r²SCAN+rVV10 gives RbAuI2Cl2 in P21/c, No. 14 a Cl 3p electron count per atom (filled states) of 5.5 and a mean energy of the filled chlorine 3p states measured from the valence band edge of -2.16 eV.
r²SCAN+rVV10 gives K3ScBr6 in P21/c an out-of-plane hole effective mass (⊥ ab) of 7.1 m₀, a hole effective mass along the a axis of 24 m₀ and a m_h* along b of 24 m₀.